Simulation summary

monoclinic KTlS (space group P21/m); revPBE0; volume: 34 Å³ per atom
tetragonal Ba2CuO4 (space group I4/mmm); DFT-PBEsol; volume: 14 Å³ per atom